AlAsO4 [P2/c] / AFQMC on cohesion (with the RPA's size correction) / cohesive energy by AFQMC: 5.15 eV per atom / share of the cohesive energy that comes from correlation: 44 %
PbCdTeO$_6$ [P312, no. 149] / AFQMC on cohesion (with the RPA's size correction) / cohesive energy by AFQMC: 3.74 eV per atom / share of the cohesive energy that comes from correlation: 61 %